Computed values

Crystal  Symmetry  Functional  Remark  Result
tetragonal PTiY  P4/nmm  DFT (r2SCAN)  -  logarithmic derivative of the magnetic moment with respect to volume 1.47; bulk modulus under hydrostatic loading 105 GPa
orthorhombic AuInNiPd  Pmmm  DFT (r2SCAN)  -  density of states at the Fermi level with spin-orbit coupling 0.22 per eV per atom
cubic Bi2CdSn  Fm-3m  r2SCAN+rVV10  -  imaginary part of the dielectric constant due to interband transitions at 3 eV 11; imaginary part of the dielectric constant due to interband transitions at 5 eV 1.9
monoclinic Rb2STe2Tl2  C2/m  r2SCAN+rVV10  -  V/N 38.2 Å3/atom
rhombohedral AsCaCdH  R-3m  DFT (r2SCAN)  -  electron density-of-states effective mass 1.6 m_0; effective density of states in the conduction band at room temperature 5e+19 cm⁻³; splitting between the lowest and second-lowest conduction bands 0.68 eV; m_h* 0.41 m_0; hole density-of-states effective mass 0.90 m_0; N_v at room temperature 2.1e+19 cm⁻³
orthorhombic Al3Sc2  Fdd2  DFT (r2SCAN)  -  real part of the dielectric function at 633 nm -5.5; ε_2 at 633 nm 16
SrCa2RhO5  Immm  DFT (r2SCAN)  -  C11 335 GPa; C12 45.4 GPa; C13 72.1 GPa; C22 238 GPa; C23 75.7 GPa; C33 262 GPa
AgMnF4  I41md  r2SCAN+U shifted to the HSE06 gap  -  threshold energy for direct absorption of 1 per micrometer 2.77 eV; calculated energy difference ΔE (absorption onset minus band gap) 0.08 eV; threshold energy for direct absorption of 10 per micrometer 2.84 eV; direct optical absorption coefficient α at λ = 589 nm 0.00 per μm; ideal solar cell efficiency for a 0.5 μm thick absorber with direct absorption only 7.3 %
orthorhombic In4PtSr  Pmma  DFT (r2SCAN)  -  R(450 nm) 66 %; R(550 nm) 67 %; R(633 nm) 67 %; R(650 nm) 67 %
monoclinic CoCsRhS3  P2_1/m  r2SCAN shifted to the HSE06 gap  -  refractive index at 589 nm nearly normal to the bc plane 2.54; real part of the refractive index at 589 nm with the electric field 43° off the b axis 3.43; refractive index at 589 nm at 43° to the c axis 4.84
NbPdGe  Pnma  DFT (r2SCAN)  -  4p-projected electron count per Ge site in the occupied bands 2.9; barycentre of the filled part of the Ge 4p band referenced to the Fermi energy -3.99 eV
LiGaRh4O8  F-43m  DFT (r2SCAN)  -  m_e* 0.58 m_0
orthorhombic BIr2Mg2  Immm  DFT (r2SCAN)  -  G 52.6 GPa; modulus of elasticity in tension 141 GPa; negative ratio of transverse to axial strain 0.34; D_calc 10.2 g cm⁻³; bulk modulus under hydrostatic loading 145 GPa; universal elastic anisotropy index 4.8
monoclinic Cl6CrIn2Na  P2_1/c  r2SCAN+U+rVV10  -  barycentre of the filled part of the Cl 3p band referenced to the valence band edge E_v -2.75 eV
CaZnOSe  Pca21  DFT (r2SCAN)  -  m_e* 0.26 m_0
triclinic C16H22N2O4S  P1  r2SCAN+rVV10  -  electron density-of-states effective mass 2.5 m_0; effective density of states in the conduction band at room temperature 9.9e+19 cm⁻³; splitting between the lowest and second-lowest conduction bands 1.62 eV; m_h* 2.1 m_0; hole density-of-states effective mass 3.1 m_0; N_v at room temperature 1.4e+20 cm⁻³
triclinic C6H13NO2  P1  r2SCAN+rVV10  -  electron density-of-states effective mass 10 m_0; effective density of states in the conduction band at room temperature 8e+20 cm⁻³; splitting between the lowest and second-lowest conduction bands 0.13 eV; m_h* 6.2 m_0; hole density-of-states effective mass 13 m_0; N_v at room temperature 1.2e+21 cm⁻³
triclinic At2CaH  P-1  r2SCAN with spin–orbit coupling  -  spin splitting of the valence band 0.00 meV; k-linear spin-splitting coefficient of the valence band 0.00 eV Å; magnitude of the conduction-band spin splitting 0.00 meV; conduction-band spin-splitting coefficient α 0.00 eV Å
monoclinic Ag2Sb4Sr3  C2/m  r2SCAN+rVV10  -  real part of the dielectric function at 633 nm 5.3; ε_2 at 633 nm 10
monoclinic Ag2CuZn8  C2/m  DFT (r2SCAN)  -  R(450 nm) 75 %; R(550 nm) 77 %; R(633 nm) 78 %; R(650 nm) 79 %
triclinic Er4O26S4Te4  P-1  DFT (r2SCAN)  4f levels left out  pressure coefficient of the band gap dE_g/dP -115 meV/GPa; calculated band gap volume deformation potential 2.72 eV; calculated volume deformation potential of the minimum direct band gap 2.69 eV; bulk modulus under hydrostatic loading 23.5 GPa
triclinic C6H18AsO6P3S6  P-1  r2SCAN+rVV10  -  2p-projected electron count per C site in the occupied bands 3.0; barycentre of the filled part of the C 2p band referenced to the valence band edge E_v -5.53 eV; 1s-projected electron count per H site in the occupied bands 0.6; barycentre of the filled part of the H 1s band referenced to the valence band edge E_v -4.90 eV; 4s-projected electron count per As site in the occupied bands 1.9; barycentre of the filled part of the As 4s band referenced to the valence band edge E_v -9.00 eV
monoclinic Nb3Ti2Zn2  C2/m  DFT (r2SCAN)  -  average Bader volume of Ti 12.6 Å^3; average Bader volume of Nb 18.8 Å^3; average Bader volume of Zn 17.5 Å^3
monoclinic AlCsF6K2  P2_1/c  DFT (r2SCAN)  -  effective electron mass at 2° to the a direction 0.49 m_0; conduction-band effective mass at 2° from the normal to the (001) plane 0.61 m_0; effective electron mass in the b direction 0.67 m_0